Simulation summary

Within PBEsol, sulfur on the oxygen site (5-fold site) in trigonal Ba4Ir2O9 in P-3m1 (1 in 18) is found to have a substitution energy of 1.55 eV.
Within PET-OMat-S (machine-learned potential), zinc on the mercury site in tetragonal AgHg2AlTe4 in I-42m (1 in 8) is found to have a substitution energy of -0.59 eV.
Within r2SCAN, lead on the antimony site in monoclinic Sc6SbS4 in P21/m (1 in 4) is found to have a substitution energy of 0.95 eV.
Within PET-OMat-S+D3(BJ) (machine-learned potential), S substituting for N in ThCdNAs in R-3m (1 in 8) is found to have a substitution energy of 0.29 eV.
Within HSE06, germanium on the silicon site (9-fold site) in hexagonal LaPd6Si4 in P-6m2 (1 in 12) is found to have a substitution energy of 0.41 eV.
Within HSE06, phosphorus on the antimony site in tetragonal Ca4InSb in P4/mmm (1 in 4) is found to have a substitution energy of 0.32 eV.
Within r2SCAN+rVV10, Pt substituting for Ni in a sheet of NiS2 (1 in 8) is found to have a substitution energy of 0.03 eV.
Ta substituting for Hf in HfZr3WC5 in R3m (1 in 4) was studied in LDA (remark: doubtful: it includes the strain energy of another functional's geometry), where its substitution energy equals 0.62 eV.
Within PET-MAD-S 1.6 (machine-learned potential), lead on the indium site in tetragonal La4InTe3 in I4/mmm (1 in 4) is found to have a substitution energy of -0.92 eV.
Sb substituting for Se in P2Se in P21/m (1 in 8) was studied in r2SCAN+D3(BJ), where its substitution energy equals 0.85 eV.
Within OFR2, nickel on the zinc site in rhombohedral VZn3Ga3 in R-3m (1 in 12) (remark: doubtful: it includes the strain energy of another functional's geometry) is found to have a substitution energy of -0.30 eV.
Within SevenNet-0 (machine-learned potential), lead on the tantalum site in L12 TaRh3 in Pm-3m (1 in 8) is found to have a substitution energy of 2.45 eV.
Within HSE06, Al substituting for Sn (site 1 of 3) in Ba2AgIn3Sn4 in C222 (1 in 12) (remark: doubtful) is found to have a substitution energy of 0.04 eV.
Ta substituting for Nb in Cs2NbBr2I4 in I4/mmm (1 in 4) was studied in r2SCAN, where its substitution energy equals 0.16 eV.
Tellurium on the antimony site (site 1 of 3) in triclinic ordered In0.5Al0.5P0.25Sb0.75 in P1 (1 in 12) was studied in r2SCAN, where its substitution energy equals 0.39 eV.
Nitrogen on the boron site in hexagonal Ru7B3 in P63mc (1 in 12) was studied in MACE-MPA-0 (machine-learned potential), where its substitution energy equals 1.72 eV.
Tungsten on the silicon site (site 2 of 2) in monoclinic silicon(IV) selenide in P21/c (1 in 8) was studied in HSE06+D3(BJ) (remark: doubtful: this method may have relaxed the cell to another structure than the given one), where its substitution energy equals 2.55 eV.
Sn substituting for In (site 7 of 8) in In8P4As3Sb in Cm (1 in 16) was studied in LDA (remark: doubtful: it includes the strain energy of another functional's geometry), where its substitution energy equals 0.88 eV.
Ruthenium on the germanium site in monoclinic strontium orthogermanate in P21/c (1 in 4) was studied in SCAN+rVV10 (remark: doubtful: it includes the strain energy of another functional's geometry), where its substitution energy equals 4.10 eV.
Within rMS-RPBEl, gallium on the silicon site in tetragonal CaRuPtSi2 in I-4m2 (1 in 10) (remark: doubtful: it includes the strain energy of another functional's geometry) is found to have a substitution energy of 0.53 eV.
Indium on the aluminum site in hexagonal LaGaAl in P63/mmc (1 in 8) was studied in PBEsol, where its substitution energy equals 0.05 eV.
Nitrogen on the oxygen site (next to 2 In and 1 Ir) in monoclinic IrInO4 in P21/c (1 in 16) was studied in r2SCAN, where its substitution energy equals 3.61 eV.
Within optB88-vdW, bromine on the iron site in rhombohedral LiLa2FeO6 in R-3 (1 in 4) (remark: not the ground state; doubtful: it includes the strain energy of another functional's geometry) is found to have a substitution energy of 5.85 eV.
Within LDA, zinc on the tin site in C15b Laves phase MgCu4Sn (1 in 4) (remark: doubtful: it includes the strain energy of another functional's geometry) is found to have a substitution energy of 0.38 eV.